DFT results

Ba₂LaNbO₆ [C2/m, #12] by DFT (PBE) -> formation energy from the elements -3.0 eV atom⁻¹